Calculated properties

GGA-PBE gives the monoclinic gallium oxide (100) surface (12.1 Å slab) a mean distance to the nearest neighbour of 1.889 Å, a distance between the film's outermost nuclei of 10.21 Å and a shortest distance between two atoms of 1.851 Å.
DFT-LDA gives YScTa2O8 (space group P2) a density of 7.443 g/cm³, a mean distance to the nearest neighbour of 1.953 Å, a lattice constant a of 4.964 Å, a lattice constant b of 5.482 Å, a lattice constant c of 5.129 Å and a β of the conventional cell of 94.49 °.